Calculated properties

Q: What does r2SCAN give for Sr2ZrPbO6 in C2/m (remark: doubtful)?
A: The m_h* (harmonic average over directions) is 1.303 m0.